First-principles data

We ran r²SCAN on V2Cu3Ga8 (space group I-43d) and found that its n(V 3d) per atom summed over filled states is 4.2, its vanadium 3d band centre (filled states only, Fermi level at zero) is -1.47 eV, its n(Cu 3d) per atom summed over filled states is 9.7, its copper 3d band centre (filled states only, Fermi level at zero) is -3.61 eV, its n(Ga 4s) per atom summed over filled states is 1.1 and its gallium 4s band centre (filled states only, Fermi level at zero) is -6.55 eV.
When Ba2HgTe2F2 (space group P-4m2) is calculated with r2SCAN+rVV10, the n(Te 5p) per atom summed over filled states is 5.1, the occupied Te 5p band center relative to the valence band maximum is -1.47 eV, the n(F 2p) per atom summed over filled states is 5.7 and the occupied F 2p band center relative to the valence band maximum is -5.04 eV.
When Ag4InGa4 (space group P42/nmc) is calculated with r²SCAN, the n(Ag 4d) per atom summed over filled states is 9.7, the silver 4d band centre (filled states only, Fermi level at zero) is -5.36 eV, the n(In 5s) per atom summed over filled states is 1.5, the indium 5s band centre (filled states only, Fermi level at zero) is -4.52 eV, the n(In 5p) per atom summed over filled states is 1.7 and the indium 5p band centre (filled states only, Fermi level at zero) is -3.49 eV.
We ran r²SCAN on TiNb2P (space group Cmcm) and found that its n(Ti 3d) per atom summed over filled states is 2.8, its titanium 3d band centre (filled states only, Fermi level at zero) is -1.42 eV, its n(Nb 4d) per atom summed over filled states is 4.4, its niobium 4d band centre (filled states only, Fermi level at zero) is -2.17 eV, its n(P 3p) per atom summed over filled states is 3.6 and its phosphorus 3p band centre (filled states only, Fermi level at zero) is -4.64 eV.
When HfZrFeGe2 (space group C2/m) is calculated with r²SCAN, the n(Ge 4s) per atom summed over filled states is 1.3, the germanium 4s band centre (filled states only, Fermi level at zero) is -9.56 eV, the n(Ge 4p) per atom summed over filled states is 3.1 and the germanium 4p band centre (filled states only, Fermi level at zero) is -3.63 eV.
We ran r²SCAN on ThTcAsN (space group P4/nmm) and found that its n(As 4s) per atom summed over filled states is 1.6, its arsenic 4s band centre (filled states only, Fermi level at zero) is -11.57 eV, its n(As 4p) per atom summed over filled states is 3.5, its arsenic 4p band centre (filled states only, Fermi level at zero) is -3.81 eV, its n(N 2p) per atom summed over filled states is 3.8 and its nitrogen 2p band centre (filled states only, Fermi level at zero) is -2.71 eV.
When AgAuIn2S4 (space group I-42m) is calculated with r2SCAN+rVV10, the n(Ag 4d) per atom summed over filled states is 9.8, the occupied Ag 4d band center relative to the valence band maximum is -3.36 eV, the n(Au 5d) per atom summed over filled states is 9.7, the occupied Au 5d band center relative to the valence band maximum is -3.06 eV, the n(In 5s) per atom summed over filled states is 1.0 and the occupied In 5s band center relative to the valence band maximum is -7.07 eV.
We ran r²SCAN on CaSeO3 (space group Pnma) and found that its n(Se 4p) per atom summed over filled states is 2.1, its occupied Se 4p band center relative to the valence band maximum is -4.88 eV, its n(O 2p) per atom summed over filled states is 5.0 and its occupied O 2p band center relative to the valence band maximum is -2.67 eV.
When SrLaSeS (space group R3m) is calculated with r2SCAN+rVV10, the n(La 5d) per atom summed over filled states is 2.1, the n(La 4f) per atom summed over filled states is 0.2, the lanthanum 4f band centre (filled states only, Fermi level at zero) is -2.96 eV, the n(Se 4p) per atom summed over filled states is 4.9, the selenium 4p band centre (filled states only, Fermi level at zero) is -4.14 eV and the n(S 3p) per atom summed over filled states is 4.9.
When La2PdCu6Al3 (space group P2/m) is calculated with r²SCAN, the n(Cu 3d) per atom summed over filled states is 9.7, the copper 3d band centre (filled states only, Fermi level at zero) is -3.24 eV, the n(Al 3p) per atom summed over filled states is 2.5 and the aluminum 3p band centre (filled states only, Fermi level at zero) is -3.09 eV.
When C12H8AgF3N2O4S (space group P-1) is calculated with r2SCAN+rVV10, the n(Ag 4d) per atom summed over filled states is 9.8, the occupied Ag 4d band center relative to the valence band maximum is -1.62 eV, the n(C 2p) per atom summed over filled states is 2.6, the occupied C 2p band center relative to the valence band maximum is -5.53 eV, the n(O 2p) per atom summed over filled states is 4.8 and the occupied O 2p band center relative to the valence band maximum is -3.73 eV.
When NiPtSb (space group P21/m) is calculated with r²SCAN, the n(Ni 3d) per atom summed over filled states is 9.0, the nickel 3d band centre (filled states only, Fermi level at zero) is -2.07 eV, the n(Pt 5d) per atom summed over filled states is 9.1, the platinum 5d band centre (filled states only, Fermi level at zero) is -3.80 eV, the n(Sb 5s) per atom summed over filled states is 1.6 and the antimony 5s band centre (filled states only, Fermi level at zero) is -10.82 eV.
We ran r²SCAN on Cu2HfIn (space group Fm-3m) and found that its n(Cu 3d) per atom summed over filled states is 9.7, its copper 3d band centre (filled states only, Fermi level at zero) is -3.93 eV, its n(Hf 5d) per atom summed over filled states is 3.4, its hafnium 5d band centre (filled states only, Fermi level at zero) is -2.93 eV, its n(In 5s) per atom summed over filled states is 1.1 and its indium 5s band centre (filled states only, Fermi level at zero) is -7.24 eV.
When SrMgAu2 (space group R-3m) is calculated with r²SCAN, the n(Au 5d) per atom summed over filled states is 9.8 and the gold 5d band centre (filled states only, Fermi level at zero) is -4.86 eV.
When CoMnB2O5 (space group P-1) is calculated with r2SCAN+U, the n(O 2p) per atom summed over filled states is 5.1 and the occupied O 2p band center relative to the valence band maximum is -4.33 eV.
We ran r²SCAN on Sr2GaO3Cl (space group P4/nmm) and found that its n(Cl 3p) per atom summed over filled states is 5.7 and its occupied Cl 3p band center relative to the valence band maximum is -2.78 eV.